At the r²SCAN+U+rVV10 level, InMnBr2Cl [P21/m, No. 11] shows a volume per atom of 29.3 Å^3/atom.
At the r²SCAN level, Ni4SrGe4 [I4/m, No. 87] shows a volume per atom of 16.5 Å^3/atom.